| Crystal | System | Method | Remark | ¹⁷O C_Q [MHz] |
|---|---|---|---|---|
| amorphous InGaZnO4 (cooled at 270 K/ps) | O atom (bonded to 1 In, 1 Ga and 2 Zn; 2.62 Å from the defect) at an O vacancy holding one H (charge +1; as H on metal; the missing O was bonded to 1 In and 2 Zn; nearest metals Zn at 1.8 Å, In at 2.2 Å, Zn at 2.3 Å, In at 2.8 Å and Ga at 3.1 Å) | LAK on r²SCAN geometries | such values missed their lab check; a learned potential made the glass; includes a lasting rearrangement of the glass; the sign means little, as η is near 1 | -3.10 |
| amorphous In-Ga oxide (In:Ga = 1:1) | O atom (bonded to 2 In and 1 Ga; 3.32 Å from the defect) at interstitial H (charge -1; as H on metal; nearest metals In at 1.8 Å, Ga at 2.7 Å, In at 2.8 Å, Ga at 2.9 Å and Ga at 3.1 Å) | LAK on r²SCAN geometries | such values missed their lab check; a learned potential made the glass; usually not the lowest form at this charge | 5.14 |
| non-crystalline In–Ga–Zn oxide with [In]:[Ga]:[Zn] = 1:1:2 | O atom (bonded to 2 Ga and 1 Zn; 3.44 Å from the defect) at an O vacancy (charge 0; the missing O was bonded to 1 In, 1 Ga and 2 Zn; nearest metals Zn at 1.8 Å, Ga at 2.1 Å, In at 2.5 Å, Zn at 2.6 Å and Zn at 2.9 Å) | LAK on r²SCAN geometries | such values missed their lab check; a learned potential made the glass | 4.44 |
| non-crystalline In–Ga–Zn oxide with [In]:[Ga]:[Zn] = 5:1:3 | O atom (bonded to 1 In and 3 Zn; 3.67 Å from the defect) at an O vacancy (charge +2; the missing O was bonded to 3 In; nearest metals In at 2.3 Å, In at 2.6 Å, In at 2.6 Å, Zn at 2.9 Å and In at 2.9 Å) | HSE06 on r²SCAN geometries | such values missed their lab check; a learned potential made the glass | 3.17 |